Calculated properties

Task: estimate the GGA-PBE result for cubic SrTiO₃ (Pm3̄m) (with the lattice vectors of BaTiO₃).
Answer: theoretical lowest direct bandgap 2.082 eV
When unstrained SrTiO3 (cubic perovskite, Pm-3m) is measured, the smallest direct gap is 3.75 eV (Γ-Γ).

Q: What does HSE06@PBE give for monoclinic ordered MgGe₀.₅Si₀.₅N₂ (Pc) (at p = 5 GPa)?
A: The theoretical lowest direct bandgap is 5.261 eV.

Task: estimate the HSE06@PBE result for monoclinic ordered Sn₀.₇₅Ge₀.₂₅O₂ (C2/m) ((001) plane strained biaxially by +1.5%).
Answer: theoretical lowest direct bandgap 2.504 eV

Task: estimate the GGA-PBE result for cubic ordered Mg₂Sn₀.₅Si₀.₅O₄ (F4̄3m) ((001) biaxial strain, ε∥ = +3%, ε⊥ = 0).
Answer: theoretical lowest direct bandgap 2.624 eV

Q: What does GGA-PBEsol give for monoclinic ZrSi₃O₈ (C2)?
A: The theoretical lowest direct bandgap is 5.286 eV.

Task: estimate the HSE result for trigonal Cd₂HgS₂Se (P3m1) ((0001) plane strained biaxially by +0.8%).
Answer: theoretical lowest direct bandgap 0.869 eV

Q: What does HSE give for AgCuO (Cmme) (+3.6% uniaxial strain along [001])?
A: The theoretical lowest direct bandgap is 1.514 eV.

Task: estimate the PBE0 result for trigonal In₂NP (P3m1).
Answer: theoretical lowest direct bandgap 0.551 eV